We ran RPBE//r²SCAN+rVV10 on the reaction Al* + F* + H(Me2amd)(g) → Al(Me2amd)* + HF(g) (Me2amd = N,N'-dimethylacetamidinate) at a top Al atom (originally bonded to 5 F) on α-AlF3(11-20) (1.39 nm² cell) (remark: not checked against measurements) and found that its reaction energy of the ligand's uptake is 0.09 eV. We ran r²SCAN + T-matrix and Boltzmann transport on Au on Si's site in 3C-SiC (F-43m) (neutral, 3 unpaired electrons) (remark: this method missed its lab check; leaves out scattering by the defect's spin or reorientation) and found that its phononic thermal conductivity at room temperature with 1 × 10¹⁷ defects per cubic centimeter is 501 W/(m·K), its phonon thermal conductivity at room temperature and a defect density of 1 × 10¹⁸ cm⁻³ is 480 W/(m·K), its κ_lat(300 K) at a defect concentration of 1×10¹⁹ cm⁻³ is 384 W/(m·K) and its κL at room temperature with 1 × 10²⁰ defects/cm³ is 174 W/(m·K). We ran ωB97X-D3(BJ) on gaseous SiF3Br⁻ (doublet, anion of: bromotrifluorosilane) and found that its largest F–Si–F bond angle is 104 °. We ran r²SCAN+rVV10 with HSE06 band edges on Ru_In in zinc-blende InAs (F-43m) (atoms exchanged with reservoirs of the pure elements) (remark: not checked against measurements) and found that its defect formation energy at mid-gap is 1.96 eV and its favoured charge state with the Fermi energy at the middle of the band gap is 1 e.